Formula  Symmetry  Case  Method  Remark  Net magnetic moment [μB/atom]
orthorhombic Ti3Zn2Cd  Cmmm  lattice parameters set to Ti3Zn2Ga values  LDA  -  0.00
half-Heusler ErPtBi  -  lattice parameters set to ErPtSb values  HSE12  doubtful: the run may have ended in a false, metastable or unconverged electronic or spin state  1.00
tetragonal Ba3Fe2S6  I4/mmm  -  PBEsol  not the ground state  0.75
tetragonal PdNi2Al  P4/mmm  -  WC  -  0.11
SrCaMn4P4  Cmmm  -  LDA  -  0.42
Cu2SnSiO6  Pmm2  -  r²SCAN+D3(BJ)  not the ground state  0.20
BaCu3O4  Cmmm  +4.5% uniaxial strain along [001], other dimensions held  BEEF-vdW  -  0.09
tetragonal PVO4  I4_1/amd  -  rSCAN  -  0.33
orthorhombic V2SnWS8  Pmm2  -  rVV10  -  0.10
tetragonal Mn2FeCoAl8  I4/mmm  -  r²SCAN+SOC  -  0.43
monoclinic MoGaOI4  C2  -  HSE06  -  0.14
Ti2Fe3S4  Cm  -  SOGGA  -  0.62
rhombohedral MnZnSn2O6  R3  -  PBEsol+SOC  -  0.50
cubic Co3Ge  Pm-3m  -  HSE06  -  1.29
tetragonal Ti5Co  P4/mmm  -  PBEsol  -  0.04
hexagonal SrNiP  P-6m2  lattice parameters set to SrPtP values  rMS-RPBEl  doubtful  0.00